Calculated properties

| compound | symmetry | system | theory | remark | result |
|---|---|---|---|---|---|
| Br6GeScTl | P312 | - | DFT (r2SCAN) | - | hole mass (harmonic mean over directions) 2.414 m_e |
| Ag2BrCl2Cs | Cmcm | - | DFT (PBEsol) | - | hole mass (harmonic mean over directions) 1.397 m_e; energy of mixing from CsAg2Br3 and CsAg2Cl3 in the Cmcm structure -2.954 meV/atom |
| YAuO2 | R-3m | - | r2SCAN+D3(BJ) | - | hole mass (harmonic mean over directions) 0.569 m_e |
| barium lead aluminum oxide BaPbAl4O8 | Pm | - | SCAN | doubtful | hole mass (harmonic mean over directions) 1.700 m_e |
| CaMgP2Se6 | R3 | 2D sheet, 4 layers | r2SCAN+D3(BJ) | - | hole mass (harmonic mean over directions) 0.847 m_e |
| Ge2O3 | R-3 | - | rev-vdW-DF2 | - | hole mass (harmonic mean over directions) 0.843 m_e |
| tin selenide SnSe | P2_1/m | 2D sheet, 1 layer | rVV10 | doubtful: the cells may differ in a second way, such as a distortion that only some of them made, so their differences needn't come from the stated change | hole mass (harmonic mean over directions) 0.100 m_e |
| Cs2AuP | Cmcm | - | TASK | - | hole mass (harmonic mean over directions) 1.035 m_e |
| GeI2 | P63mc | - | r2SCAN+rVV10 | - | hole mass (harmonic mean over directions) 1.374 m_e |
| yttrium nickel fluoride YNiF5 | C2/c | - | LDA+U | not the ground state; doubtful | hole mass (harmonic mean over directions) 6.668 m_e |
| Br3Ca4ClS4Tl4 | R3m | - | rev-vdW-DF2 | - | hole mass (harmonic mean over directions) 0.569 m_e; energy of mixing from CaTlSCl and CaTlSBr in the R3m structure 0.503 meV/atom |
| Al4GaN2P3 | I-4m2 | - | r2SCAN+D3(BJ) | doubtful: the gap is so narrow that the bands may be inverted | hole mass (harmonic mean over directions) 0.324 m_e |
| As2CaO8V | C2/m | - | EV93 | doubtful | hole mass (harmonic mean over directions) 2.414 m_e |
| Ag2CaF8Ge | Cmmm | - | r2SCAN+SOC | doubtful | hole mass (harmonic mean over directions) 6.945 m_e |
| lutetium indium oxide Lu3InO6 | R-3 | - | DFT (r2SCAN) | doubtful | hole mass (harmonic mean over directions) 2.663 m_e |
| cesium palladium sulfide Cs2PdS2 | Immm | - | DFT-LDA | - | hole mass (harmonic mean over directions) 0.932 m_e; shear modulus (Hill average) 16.01 GPa; Young's modulus (Hill average) 42.55 GPa; Poisson's ratio (Hill average) 0.329; longitudinal speed of sound in a polycrystal 3.407 km/s |
| Co2Cs4F2SSe3 | Cm | - | DFT (PBEsol) | doubtful | hole mass (harmonic mean over directions) 2.226 m_e |
| cadmium magnesium zinc oxide CdMg4ZnO6 | Cm | - | DFT (PBEsol) | doubtful | hole mass (harmonic mean over directions) 2.327 m_e |
| strontium calcium iodide Sr2CaI6 | C2/m | - | revTPSS | - | hole mass (harmonic mean over directions) 0.961 m_e |
| Ba4As2Se | Fd-3m | - | DFT (r2SCAN) | doubtful | hole mass (harmonic mean over directions) 1.766 m_e |
| CsKCd2P2 | P-3m1 | - | DFT (PBEsol) | - | hole mass (harmonic mean over directions) 0.084 m_e; shear modulus (Hill average) 20.79 GPa; Young's modulus (Hill average) 51.43 GPa; elastic constant C11 92.04 GPa; elastic constant C12 34.43 GPa |
| barium silver bismuth selenide BaAgBiSe3 | P2_1/m | - | DFT (PBEsol) | doubtful | hole mass (harmonic mean over directions) 1.258 m_e |
| CaCu3Ge3O12Si | R-3 | - | DFT (PBEsol) | doubtful | hole mass (harmonic mean over directions) 4.501 m_e |
| Al5AsInSb5 | Pm | - | DFT (PBEsol) | - | hole mass (harmonic mean over directions) 0.146 m_e; energy of mixing from InAl5Sb6 and InAl5As6 in the Pm structure 10.74 meV/atom |